First-principles data

| compound | system | functional | remark | result |
|---|---|---|---|---|
| W (110), bare | reaction Hf(OtBu)4 → C16H35HfO4* + H* (by C-H scission; Hf(OtBu)4 = tetrakis(tert-butoxo)hafnium) at a full inhibitor layer of (dimethylamino)trimethylsilane (bound by SiMe3(NMe2) → SiC5H14N* + ½ H2; 2.0 per nm²), surface cell area 1.48 nm², p = 10 Pa | transition-state theory on optB88-vdW//r2SCAN+rVV10 | not checked against measurements; assumes that the H is carried off; with estimated vibrations | log10(r_net / s⁻¹) per site at 150 °C, competing reactions neglected -15.8; log10(r_net / s⁻¹) per site at 250 °C, competing reactions neglected -14.2; log10(r_net / s⁻¹) per site at 350 °C, competing reactions neglected -13.0 |
| SiOCH, modeled as methylated amorphous SiO2 with 2.8 Si-CH3 and 1.4 OH per nm² | reaction Ru(tmm)(CO)3 → Ru(tmm)(CO)2* + CO (Ru(tmm)(CO)3 = tricarbonyl(trimethylenemethane)ruthenium) at a full inhibitor layer of acetic acid (bound by AcOH + OH* → C2H3O2* + H2O; 0.7 per nm²), surface cell area 1.45 nm², p = 10 Pa | transition-state theory on HSE06-D3(BJ)//r2SCAN+rVV10 | not checked against measurements; an unconfirmed saddle; one patch of a glass that a learned potential made; the slab may have a lower form; with estimated vibrations | log10(r_net / s⁻¹) per site at 150 °C, competing reactions neglected -15.5; log10(r_net / s⁻¹) per site at 250 °C, competing reactions neglected -12.7; log10(r_net / s⁻¹) per site at 350 °C, competing reactions neglected -10.7 |
| amorphous HfO2 with 6.7 OH per nm² | reaction C4H4N* + H2O → pyrrole + OH* at a full inhibitor layer of pyrrole (bound by pyrrole + OH* → C4H4N* + H2O; 3.3 per nm²), 1.19 nm² cell, gas at 10 Pa | transition-state theory on HSE06-D3(BJ)//r2SCAN+rVV10 | r2SCAN+rVV10 missed its lab check on layers' densities and losses; a higher saddle may lie on the way; one patch of a glass that a learned potential made; the loss may only thin the layer | log10(r_net / s⁻¹) per site at 150 °C, competing reactions neglected 4.5; log10(r_net / s⁻¹) per site at 250 °C, competing reactions neglected 4.0; log10(r_net / s⁻¹) per site at 350 °C, competing reactions neglected 3.5; log10(r_net / s⁻¹) per site at 450 °C, competing reactions neglected 3.1 |
| a-Si3N4 with 4.3 NH2/nm² and 4.3 NH/nm² | reaction Mo(CO)6 → Mo(CO)5* + CO, surface cell area 1.16 nm², p = 10 Pa | transition-state theory on ωB97M-V//r2SCAN+rVV10 | r2SCAN+rVV10 missed its lab check on sticking probabilities; its edge-sharing tetrahedra may be unusually reactive; one patch of a glass that a learned potential made; the slab has a lower form | log10(r_net / s⁻¹) per site at 150 °C, competing reactions neglected -7.9; log10(r_net / s⁻¹) per site at 250 °C, competing reactions neglected -6.4; log10(r_net / s⁻¹) per site at 350 °C, competing reactions neglected -5.4; log10(r_net / s⁻¹) per site at 450 °C, competing reactions neglected -4.7 |